Calculated properties

InGaSSe, Ge replacing Ga (Ge_Ga) in a sheet, sublattice concentration 1/9 | DFT-PBE | cell length a 3.870 Å | geometric thickness (center to center of the outermost atoms) 5.049 Å | average nearest-neighbor distance at the 4-coordinate dopant site 2.562 Å | ΔA_atom/A_atom 1.162 %
Cs3Rb3Cl3IBr2 (Cmm2), neutral Rb self-interstitial (Rb_i), supercell of 36 atoms | PBEsol+D3(BJ) | calculated maximum gap around the Fermi energy 4.047 eV | calculated HOMO-LUMO gap 0.000 eV
tungsten disulphide, Se replacing S (Se_S) in a sheet, sublattice concentration 1/24 | GFN1-xTB (tight binding) | calculated maximum gap around the Fermi energy 2.157 eV | calculated HOMO-LUMO gap 2.157 eV
ScTaC2 (R-3m), S substituting for C, 1 in 14 | BLYP | N(E) within ~0.4 eV of EF 0.163 states/eV per atom
GeSiO4 (P21), (100) surface, 4.4 Å film | PBE+D3(BJ) | electron affinity (EA) 4.08 eV
matlockite-type BaFCl (P4/nmm), S substituting for Cl, 1 in 8 | DFT-PBE | cell length a 4.442 Å | lattice parameter c 7.396 Å | average nearest-neighbor distance at the 9-coordinate dopant site 3.325 Å | volume change per atom 0.612 %
hexagonal trirubidium antimonide(0001), film thickness 22.3 Å | PW91 | calculated Eg 0.34 eV [measured: Rb3Sb (cubic): band gap 1.0 eV (p-type photocathode)]
Ca6PBiCl6 (P4/mmm), neutral P on the Cl site (P_Cl) (site 3 of 3), supercell of 28 atoms | DFT-PBE | mean radial shift ⟨Δr⟩ of the defect's first neighbours (negative if inward) -0.003 Å | maximum atomic displacement in the host lattice 0.054 Å